Calculated properties

Formula & Case & Theory & Remark & Result \\
\hline
amorphous SiO2 with 4.1 OH per nm² & Mo(CO)6 adsorbed on a full inhibitor layer of methanesulfonic acid (bound by MeSO3H + OH* → CH3SO3* + H2O; 3.4 per nm²), less one molecule per cell,, 1.45 nm² cell, gas at 10 Pa & transition-state theory on optB88-vdW//r2SCAN+rVV10 & not checked against measurements; one patch of a glass that a learned potential made; the slab has a lower form; with estimated vibrations & base-10 logarithm of the equilibrium fractional coverage of the intact adsorbate at 250 °C, without reactions -2.6 \\
amorphous Si3N4 with 4.3 NH2 and 4.3 NH per nm² & tricarbonyl(cycloheptatriene)molybdenum adsorbed on a full inhibitor layer of acetylacetone (enol) (bound by Hacac + NH2* → C5H7O2* + NH3; 3.4 per nm²), 1.16 nm² cell, gas at 10 Pa & transition-state theory on optB88-vdW//r2SCAN+rVV10 & not checked against measurements; one patch of a glass that a learned potential made; the slab has a lower form; with estimated vibrations & base-10 logarithm of the equilibrium fractional coverage of the intact adsorbate at 250 °C, without reactions -7.1 \\
bare Ru(0001) surface & bis(cyclopentadienyl)nickel adsorbed, 1.01 nm² cell, gas at 10 Pa & transition-state theory on rev-vdW-DF2//r2SCAN+rVV10 & this method missed its lab check on desorption; crowded by its periodic images; the adsorbed molecule has a nearly broken bond & base-10 logarithm of the equilibrium fractional coverage of the intact adsorbate at 250 °C, without reactions 0.0 \\
amorphous Al$_2$O$_3$ with 7.2×10¹⁴ OH/cm² & tricarbonyl(trimethylenemethane)ruthenium adsorbed on a full inhibitor layer of butylphosphonic acid (bound by BuPO3H2 + OH* → PC4H10O3* + H2O; 5.4 per nm²), less one molecule per cell,, 1.11 nm² cell, gas at 10 Pa & transition-state theory on optB88-vdW//r2SCAN+rVV10 & not checked against measurements; one patch of a glass that a learned potential made; the reference layer relaxed to a lower form; the slab has a lower form; with estimated vibrations & base-10 logarithm of the equilibrium fractional coverage of the intact adsorbate at 250 °C, without reactions -6.7 \\
bare W(110) surface & MoO2Cl2 adsorbed on a full inhibitor layer of bis(dimethylamino)dimethylsilane (bound by SiMe2(NMe2)2 → SiC4H12N* + C2H6N*; 1.3 per nm²), 1.48 nm² cell, gas at 10 Pa & transition-state theory on optB88-vdW//r2SCAN+rVV10 & not checked against measurements; with estimated vibrations & base-10 logarithm of the equilibrium fractional coverage of the intact adsorbate at 400 °C, without reactions 0.0 \\